According to rVV10, Sn3SSe3Te2 (No. 156) has a heat of formation of -0.23 eV atom⁻¹. According to MACE-MPA-0 (machine-learned potential), MgCdHf2O6 (Amm2) has a Γ-point frequency of the computational cell's topmost phonon branch of 683.4 cm⁻¹. According to PBEsol, Tl2Au2Se3S (Amm2) has a heat of formation of -0.17 eV atom⁻¹. According to PBEsol, CaCu2SiAs (No. 107) (remark: without LO-TO splitting) has a highest optical phonon frequency at Γ of 373 cm⁻¹. At the r2SCAN level, NaLuS2 (R-3m) (-3% biaxial strain in the (0001) plane) (remark: without LO-TO splitting) shows a highest optical phonon frequency at Γ of 306 cm⁻¹. According to HSE06, AlWO4 (No. 65) has a theoretical E_gap of 0.00 eV. At the PBEsol level, CaC2-type BaO2 (uniaxial strain ∥ [110]: +1.5%, transverse dimensions constant) shows an E(ε) − E(0) of 1.355 meV per atom and a σ (uniaxial, tension positive) of 2.150 GPa. At the r²SCAN+SOC level, ordered PbS0.25Se0.25Te0.5 (No. 156) shows a heat of formation of -0.35 eV atom⁻¹.